Nb$_8$Fe in Fmmm, no. 69 was studied in MACE-MPA-0 (machine-learned potential), where its volume equals 17.5 A^3/atom.
PtAg in Pmmn, no. 59 was studied in EAM (force field), where its volume equals 15.5 A^3/atom.
Y$_4$Zr$_3$O$_{12}$ in P$\bar{1}$, no. 2 was studied in PBEsol, where its volume equals 13.0 A^3/atom.
Nb$_6$AgHg$_3$ in Amm2, no. 38 was studied in HSE06, where its volume equals 18.7 A^3/atom.
Within PBEsol, NbMoCr2C2 in P4mm is found to have a volume of 11.0 A^3/atom.
TiNbGe in I4/mmm, no. 139 was studied in r2SCAN, where its volume equals 17.0 A^3/atom.
Within MACE-MPA-0 (machine-learned potential), CoPtNi2Si5 in P3m1 is found to have a volume of 13.7 A^3/atom.
Within PBEsol, triclinic InSeO₃F in P-1 is found to have a volume of 14.1 A^3/atom.
HgZnSe$_2$ in Pna2$_1$, no. 33 was studied in PBEsol, where its volume equals 25.3 A^3/atom.
LaLuW$_2$O$_8$ in C2, no. 5 was studied in PET-OMAD-S (machine-learned potential), where its volume equals 13.0 A^3/atom.
Hf$_3$RhAu$_2$Al$_3$ in P$\bar{6}$2m, no. 189 was studied in r2SCAN, where its volume equals 17.6 A^3/atom.
Within HISS, HfZr5AlAs2 in Amm2 is found to have a volume of 20.0 A^3/atom.
HfTaFe$_2$Ga$_{10}$ in I4/mmm, no. 139 was studied in PET-OMat-S (machine-learned potential), where its volume equals 16.0 A^3/atom.
TaNbSi in Fmmm, no. 69 was studied in r2SCAN, where its volume equals 16.2 A^3/atom.
Within r2SCAN, MgCdTe$_2$ in Cm, no. 8 is found to have a volume of 34.5 A^3/atom.
Within PBEsol, Fe$_6$SiGe$_2$ in P$\bar{6}$2m, no. 189 is found to have a volume of 11.7 A^3/atom.
Within PBEsol, LaCN$_2$F in Cmcm, no. 63 is found to have a volume of 12.9 A^3/atom.
Within PET-OMat-S (machine-learned potential), BaRhCu2 in R3m is found to have a volume of 22.3 A^3/atom.
Ti$_{10}$PdPt in C2/m, no. 12 was studied in HSE06, where its volume equals 16.4 A^3/atom.
Sb$_6$Se$_6$Te$_2$S in Cm, no. 8 was studied in r2SCAN+D3(BJ), where its volume equals 28.1 A^3/atom.
Within PBEsol, CoNi2Cu2 in P-3m1 is found to have a volume of 10.7 A^3/atom.
TaW$_4$Mo$_5$ in P4/mmm, no. 123 was studied in r2SCAN, where its volume equals 16.0 A^3/atom.
NiPtAgCuAl4 in Pmm2 was studied in EAM (force field), where its volume equals 14.9 A^3/atom.
Ti3Ir2NiInAl2 in Amm2 was studied in SevenNet-l3i5 (machine-learned potential), where its volume equals 15.3 A^3/atom.
Within r2SCAN, Ca$_4$Zn$_3$ in Fmmm, no. 69 is found to have a volume of 27.7 A^3/atom.
PbBi$_2$O$_6$ in P$\bar{3}$1m, no. 162 was studied in MACE-MPA-0 (machine-learned potential), where its volume equals 16.7 A^3/atom.
Within EAM (force field), WCo$_2$Pt in I$\bar{4}$m2, no. 119 is found to have a volume of 13.4 A^3/atom.
Within r2SCAN, CsO$_2$Cl in Cmcm, no. 63 is found to have a volume of 23.0 A^3/atom.
Mo$_3$IrPtAl$_3$ in P3, no. 143 was studied in r2SCAN, where its volume equals 15.1 A^3/atom.
Tl4Cr2F2ICl5 in C2/m was studied in SevenNet-l3i5 (machine-learned potential), where its volume equals 27.4 A^3/atom.
Al$_5$AsP$_3$Sb in Cm, no. 8 was studied in r2SCAN, where its volume equals 22.5 A^3/atom.
Within HSE06, PtPdGe$_2$ in Pmn2$_1$, no. 31 is found to have a volume of 16.1 A^3/atom.